{"compound": "Cs3NbSeTe3", "space_group": "R3m", "method": "HLE17", "average electron effective mass [mₑ]": 1.53}
{"compound": "NaMgVO4", "space_group": "Cmcm", "method": "SCAN", "average electron effective mass [mₑ]": 5.55}
{"compound": "ZnMn2SnO6", "space_group": "R3", "method": "PBEsol", "remark": "doubtful: the gap is so narrow that the bands may be inverted", "average electron effective mass [mₑ]": 0.66}
{"compound": "MnSbO2I", "space_group": "P21/m", "method": "LDA", "remark": "not the ground state", "average electron effective mass [mₑ]": 0.86}
{"compound": "Cd3HgS2Te2", "space_group": "R3m", "method": "HSE06", "average electron effective mass [mₑ]": 0.09}
{"compound": "SrInAgSe3", "space_group": "Cmcm", "method": "HSE06", "average electron effective mass [mₑ]": 0.12}
{"compound": "Bi2InTeSe3Cl", "space_group": "Cm", "method": "MS-PBEl", "average electron effective mass [mₑ]": 0.25}
{"compound": "LiIn2AsTe2", "space_group": "I-4m2", "method": "LDA+SOC", "average electron effective mass [mₑ]": 0.06}
{"compound": "AgCuCo2O4", "space_group": "P-6m2", "method": "optB86b-vdW", "average electron effective mass [mₑ]": 0.61}
{"compound": "BeZn2SeTe2", "space_group": "P63mc", "method": "PBEsol", "average electron effective mass [mₑ]": 0.13}
{"compound": "Lu7InO12", "space_group": "Pm", "method": "r2SCAN", "average electron effective mass [mₑ]": 0.65}
{"compound": "CsRbCa2Bi2", "space_group": "P4mm", "method": "r2SCAN", "average electron effective mass [mₑ]": 0.19}
{"compound": "Na2N3I", "space_group": "P4/mbm", "method": "PBEsol", "average electron effective mass [mₑ]": 0.46}
{"compound": "RbCaSbBr6", "space_group": "P312", "method": "HLE17", "average electron effective mass [mₑ]": 2.03}
{"compound": "GaAl3PSb3", "space_group": "Cm", "method": "LDA", "average electron effective mass [mₑ]": 0.09}
{"compound": "Cd2Be2S3Se", "space_group": "Pmm2", "method": "r2SCAN", "average electron effective mass [mₑ]": 0.23}